Simulation summary

Ti<sub>2</sub>InN in P6<sub>3</sub>/mmc, (10-10) face, film 10.6 angstroms in thickness by DFT (PBEsol) => density of states within about 0.2 eV of the Fermi energy 0.904 states/eV per atom
Ti<sub>5</sub>Ge in Cmmm by WC => density of states within about 0.2 eV of the Fermi energy 1.123 states/eV per atom
RhCu<sub>3</sub>Ga<sub>3</sub> in P6<sub>3</sub>/m, (0001) face, film 4.1 angstroms in thickness by r2SCAN meta-GGA => density of states within about 0.2 eV of the Fermi energy 0.709 states/eV per atom
TiNb4 in C2/m, (001) surface, 8.3 Å film by r2SCAN+D3(BJ)-ATM => density of states within about 0.2 eV of the Fermi energy 1.401 states/eV per atom
La2AuGe in Fm-3m, (110) surface, 5.3 Å film by r2SCAN+SOC (remark: doubtful) => density of states within about 0.2 eV of the Fermi energy 1.058 states/eV per atom
PtCuAl4 in C2/m, (100) surface, 20.2 Å film by TM => density of states within about 0.2 eV of the Fermi energy 0.380 states/eV per atom
TiNi<sub>2</sub>Al<sub>5</sub> in I4/mmm, (1 0 0) face, film 3.9 angstroms in thickness by DFT (PBEsol) => density of states within about 0.2 eV of the Fermi energy 0.831 states/eV per atom
MnPtCuAl in F-43m, (110) surface, 4.2 Å film by vdW-DF-cx (remark: doubtful) => density of states within about 0.2 eV of the Fermi energy 0.576 states/eV per atom, spin polarization near the Fermi level -34.52 %